Within TASK on r2SCAN geometries, hexagonal AlN (P63mc) with Ge substituting for 6.25% of the Al atoms (3.0×10²¹ cm⁻³) (neutral dopants in a periodic supercell, undoped r2SCAN lattice parameters, without SOC) (remark: not checked against measurements; its carriers are neither clearly free nor bound) is found to have a mean energy of the majority-spin Ge p level in the conduction band (above the valence band edge) of 6.69 eV, a bottom of the majority-spin Ge p level in the conduction band (above the valence band edge) of 6.12 eV, a top of the majority-spin Ge p level in the conduction band (above the valence band edge) of 7.25 eV, a filling of the majority-spin Ge p level in the conduction band of 0.0 % and a share on Ge of the majority-spin Ge p level in the conduction band of 31 %.